crystal, symmetry, system, theory, remark, result
Cs2Ca2H2Cl3F, Fmmm, -, DFT-r2SCAN, -, effective mass of electrons 0.64 m_e
AgZnCdGaTe4, Pm, -, DFT-PBEsol, -, polycrystalline shear modulus in the Voigt-Reuss-Hill approximation 15.57 GPa; modulus of elasticity (Hill average) 41.91 GPa; highest Γ-point phonon frequency of the simulation cell 215.7 cm⁻¹; alloy formation enthalpy from the Pm parent compounds AgCd₂GaTe₄ and AgZn₂GaTe₄ -1.639 meV per atom; Poisson's ratio (Voigt–Reuss–Hill average) 0.345; aggregate compressional wave velocity VP 3.347 km/s
ordered Hf₀.₇₅Zr₀.₂₅Co, R-3m, "Co_Zr⁰ defect, 32 atoms per supercell", DFT-PBEsol, doubtful: the cell isn't fully relaxed, "near-Fermi-level density of states (DOS, window half-width ≈ 0.4 eV) 0.877 states/eV per atom; spin polarization ratio near the Fermi energy 3.57 %; M_tot per cell 6.616 μ_B; highest spin moment of any atom 0.830 μ_B"
AuGaSe2, P42/m, "(101) surface, 8.8 Å film", DFT-r2SCAN, -, IP 6.09 eV
Zr₈Ge₂C₃N₃, P-3m1, "v_C⁰ defect (site 2 of 2), 48 atoms per supercell", DFT-PBEsol, -, "near-Fermi-level density of states (DOS, window half-width ≈ 0.4 eV) 0.345 states/eV per atom"
V₂NbTa₃C₆, P4mm, "Zr_V defect (site 1 of 2), 1 in every 8 substituted", r2SCAN-L, -, "near-Fermi-level density of states (DOS, window half-width ≈ 0.4 eV) 0.410 states/eV per atom"
ordered CdS₀.₈₇₅Se₀.₁₂₅, P3m1, "Se_S⁰ defect (site 1 of 7), relative to the pure elements, supercell of 48 atoms", r2SCAN-L, doubtful: it includes the strain energy of another functional's geometry, formation energy E_f 0.20 eV
NaCuF₃ (sodium trifluorocuprate), Pnma, "(100) face, 11.1 Å thick film", DFT-HSE06, -, surface formation energy 0.28 J m⁻²
TiNa₂TeO₆, R3, "v_Te⁰ defect, 40 atoms per supercell", GW (G0W0 from r2SCAN), -, calculated widest band gap in the vicinity of the Fermi level 1.866 eV; calculated highest occupied to lowest unoccupied eigenvalue gap 1.673 eV
Sn₄Pb₄Se₂TeS₅, Immm, -, vdW-DF2, doubtful: it includes the strain energy of another functional's geometry, formation energy per atom -0.52 eV atom⁻¹
SrRu2Ge2, I4/mmm, "(101) surface, 7.9 Å film", DFT-r2SCAN, -, surface formation energy 1.66 J m⁻²
WMoO6, Pm, "sheet, 1 layer", DFT-HSE06, doubtful, E_vac − E_CBM 6.80 eV
Cs₂As₂P, Fmmm, -, GW (G0W0 from r2SCAN), -, calculated E_gap 1.73 eV
Al₂NiLu, Cmcm, "(001) face, 13.5 Å thick film", DFT-PBEsol, -, E_vac − EF 4.05 eV
CuRhZrSi₂, I-4m2, -, SOGGA11, -, "near-Fermi-level density of states (DOS, window half-width ≈ 0.4 eV) 0.527 states/eV per atom"
Pt₇SrBa₂B₂, C2/m, "v_B⁰ defect, relative to the pure elements, supercell of 36 atoms", r2SCAN+rVV10, doubtful: it includes the strain energy of another functional's geometry, formation energy E_f 1.36 eV
CuAsSe2, -, "(100) film, about 8 Å thick (on the ordered crystal's own axes)", DFT-r2SCAN, -, E_vac − E_CBM 4.56 eV
Sn₃CdTe₄, P4/mmm, "Sb_Sn defect (site 1 of 2), 1 in every 12 substituted", MACE-MPA-0 (machine-learned potential), -, substitutional energy 0.51 eV
Al₄Ga₂PtLa, P4/mmm, -, PET-MAD-S 1.6 (machine-learned potential), -, mean atomic volume 18.9 Å³ per atom
CdHg6Te7, P1, "neutral Hg vacancy (site 2 of 6), 28-atom cell", DFT-HSE06, -, calculated widest band gap in the vicinity of the Fermi level 0.368 eV; calculated highest occupied to lowest unoccupied eigenvalue gap 0.000 eV
YSeF, P4/nmm, "Cl substituting for F, 1 in 16", DFT-HSE06, -, calculated widest band gap in the vicinity of the Fermi level 1.873 eV; calculated highest occupied to lowest unoccupied eigenvalue gap 1.873 eV
TiF, -, "Cl substituting for F in a sheet, 1 in 18", DFT-HSE06, -, E_vac − EF 3.85 eV
Sn₂NiLa₆, Fm-3m, "(111) face, 5.9 Å thick film", PBEsol+DMFT, -, largest long-lived d-shell local moment in the paramagnetic state 0.106 μ_B; largest instantaneous d-shell magnetic moment 1.057 μ_B; quasiparticle mass enhancement 1.036
Pd₉ZrSb₂, P4/mmm, "v_Pd⁰ defect (site 4 of 4), 24 atoms per supercell", LAK, -, "near-Fermi-level density of states (DOS, window half-width ≈ 0.4 eV) 0.466 states/eV per atom"
FeB₂ (iron diboride), -, "thin (10-10)-oriented layer, ~10 Å thick, outermost Fe replaced by Co", DFT-PBEsol, -, "near-Fermi-level density of states (DOS, window half-width ≈ 0.2 eV) 0.478 states/eV per atom"
Zn₂Pd₈Pt, C2/m, "(100) face, 13.4 Å thick film", mBEEF, doubtful: it includes the strain energy of another functional's geometry, surface formation energy 1.61 J m⁻²
SrMgCu2Si2, P-3m1, "Sn substituting for Mg, 1 in 4", DFT (LDA), -, "near-Fermi-level density of states (DOS, window half-width ≈ 0.4 eV) 0.399 states/eV per atom"
RhMgSb, F-43m, "In_Mg defect, 1 in every 8 substituted", r2SCAN+D3(BJ), -, "near-Fermi-level density of states (DOS, window half-width ≈ 0.4 eV) 0.543 states/eV per atom"
Cu₂ZnSnS₄ (copper zinc tin sulphide), I-42m, "O_S defect, 1 in every 16 substituted", DFT-r2SCAN, -, substitutional energy -0.43 eV
GaMnGe, I4/mmm, "(001) face, 17.2 Å thick film", DFT-HSE06, -, calculated E_gap 0.00 eV
orthorhombic Pt₃Si, -, "Ga_Si defect, 1 in every 8 substituted", HSE03, -, "near-Fermi-level density of states (DOS, window half-width ≈ 0.4 eV) 0.238 states/eV per atom"
Sr4SiGeO8, Cmmm, -, DFT-PBEsol, doubtful, hole conductivity effective mass (directional harmonic mean) 1.353 m_e